- In4TeSeS2 (space group Pm), 2D sheet, 2 layers: r2SCAN+D3(BJ) nearest-neighbor distance averaged over all atoms 2.584 Å, thickness t measured between outermost atomic centres 14.23 Å, average layer spacing d_avg 8.605 Å
- MoSeTe (space group P-3m1), 2D sheet, 1 layer: PET-OMat-S+D3(BJ) (machine-learned potential) E_f -0.3 eV/atom